Computed values

## β-InSe, two-dimensional (2D) nanosheet, 1 layer
r2SCAN+D3(BJ)-ATM results
hole conductivity effective mass (directional harmonic mean): 3.712 m0